formula & system & functional & length of the Ge-N bond to the dissociating ligand before dissociation [Å] & total WMBO to the leaving ligand & inverse compliance constant of the breaking bond [N/m] & net Bader charge on the leaving group in the reactant [e] & electronic dissociation energy to frozen fragments [kJ mol⁻¹] \\
\hline
gas-phase reaction Ge(NEtMe)2 → Ge(NEtMe) + NEtMe & - & PBE0-D3(BJ) & 1.842 & 1.06 & 324 & -0.53 & 298 \\
gas-phase reaction Ge(NH2)(NMe2)3 → Ge(NMe2)3 + NH2 & - & PBE0-D3(BJ) & 1.834 & 0.86 & 312 & -0.54 & 382 \\
gas-phase reaction GeCl4(NH2Me) → GeCl4 + MeNH2 & - & PBE0-D3(BJ) & 2.199 & 0.38 & 54 & 0.16 & 118 \\
gas-phase reaction GeMe(NMe2)3 → GeMe(NMe2)2 + NMe2 & - & PBE0-D3(BJ) & 1.837 & 0.82 & 303 & -0.56 & 315 \\
the gas-phase reaction GeF4(NCMe) → GeF4 + MeCN & NCMe: acetonitrile & PBE0-D3(BJ) & 2.288 & 0.27 & 21 & 0.09 & 72 \\
gas-phase reaction Ge(NMe2)(OiPr)3 → Ge(OiPr)3 + NMe2 & - & PBE0-D3(BJ) & 1.800 & 0.86 & 354 & -0.51 & 326 \\
gas-phase reaction GeMe2(NH2)2 → GeMe2(NH2) + NH2 & - & PBE0-D3(BJ) & 1.848 & 0.85 & 298 & -0.57 & 371 \\
gas-phase reaction Ge(NMe2)3(OH) → Ge(NMe2)2(OH) + NMe2 & - & PBE0-D3(BJ) & 1.829 & 0.81 & 315 & -0.55 & 312 \\